Crystal, Case, Theory, Remark, Result
"Si(111), with one H on each top Si atom", "etch step (*Si)3Si• + CHF3(g) → (*Si)3SiF + CHF2(g) (the dangling bond taking F from CHF3), 1.15 nm² cell", HSE06-D3(BJ)//r2SCAN+rVV10, "its k-points omit Γ, so the gap may be too wide", "theoretical thin-slab bandgap (before the etch step, surface states included) 1.50 eV; highest occupied level of the slab relative to the vacuum level before reaction -5.30 eV; position of the slab's lowest empty level prior to reaction, with the vacuum level set to zero -3.79 eV; theoretical electronic gap of the thin slab model at the TS geometry, counting surface states 0.91 eV; theoretical thin-slab band gap including surface states after the reaction step and removal of any gaseous product 1.84 eV; highest occupied energy level of the slab relative to vacuum after the reaction step and removal of any gaseous product -5.50 eV"
"a-Si3N4 (NH2 areal density = 4.3 nm⁻², NH areal density = 4.3 nm⁻²)", "etch step (*N)3Si(NH2) + HF(g) → (*N)2SiF(NH2) + *NH (HF breaking the Si-N back bond, with a neighbouring group of the surface as the proton's relay), reacting Si initially has N nearest neighbors at 1.73, 1.73, 1.79 and 1.79 Å and loses its bond to the one at 1.79 Å, 1.16 nm² cell", HSE06-D3(BJ)//r2SCAN+rVV10, "its edge-sharing tetrahedra may be unusually reactive; one patch of a glass that a learned potential made; one site of one small amorphous model; the surface is metastable, as it has a lower form", "theoretical electronic band gap of the product-adsorbed thin slab, with surface states included 4.30 eV"
single-silanol-terminated (101) surface of α-cristobalite SiO2 with a hydroxyl density of 4.9 nm⁻², "etch step (*O)3Si(SH) + HF(g) + H2O(g) → (*O)2SiF(SH) + *OH + H2O(g) (HF breaking the Si-O back bond, with H2O as the proton's relay), cell area 1.63 nm²", HSE06-D3(BJ)//r2SCAN+rVV10, -, "theoretical thin-slab bandgap (before the etch step, surface states included) 6.45 eV; highest occupied level of the slab relative to the vacuum level before reaction -7.90 eV; position of the slab's lowest empty level prior to reaction, with the vacuum level set to zero -1.45 eV; theoretical thin-slab band gap including surface states after the reaction step and removal of any gaseous product 6.64 eV; highest occupied energy level of the slab relative to vacuum after the reaction step and removal of any gaseous product -8.00 eV; lowest unoccupied eigenvalue of the reacted slab, referenced to the vacuum level, with no gas-phase products present -1.35 eV"
H/Ge(100)-(2×1) with H-Ge-Ge-H dimers, "etch step (*Ge)2(*GeH)GeH + HCl(g) → (*Ge)2(*GeH)GeCl + H2(g) (HCl replacing H), cell area 1.28 nm²", r2SCAN+rVV10, "its k-points omit Γ, so the gap may be too wide", "theoretical thin-slab bandgap (before the etch step, surface states included) 1.38 eV; theoretical electronic gap of the thin slab model at the TS geometry, counting surface states 1.38 eV; theoretical thin-slab band gap including surface states after the reaction step and removal of any gaseous product 1.39 eV"